Simulation summary

Calculations on a surface Al atom (bonded to 3 N, and to O of the adsorbate; level with the adsorbate-free surface's top heavy atom; Al-N 1.87 to 1.90 Å, Al-adsorbate O 1.88 Å; one of 3 alike) beside intact adsorbed W(CO)6 on bare AlN(10-10) surface (adsorption density 1.08 nm⁻²) with HSE06 ΔSCF on r²SCAN+rVV10 geometries (remark: its lab check passed, but had no case like this; at best metastable, as a reacted form is lower; a bond of the surface opens) yield a core-level Al 2p3/2 binding-energy shift (relative to the substrate's own line) of 1.37 eV. Calculations on a surface Al atom (bonded to 3 O, and to Cl of the adsorbate; 0.3 Å below the adsorbate-free surface's top heavy atom) beside intact adsorbed SiH2Cl2 on bare a-Al2O3 (adsorption density 0.90 nm⁻²) with PBEsol ΔSCF on r²SCAN+rVV10 geometries (remark: its lab check passed, but had no case like this; one small patch, and a learned potential made the glass; at best metastable, as a reacted form is lower) yield a core-level Al 2p3/2 binding-energy shift (relative to the substrate's own line) of -0.27 eV.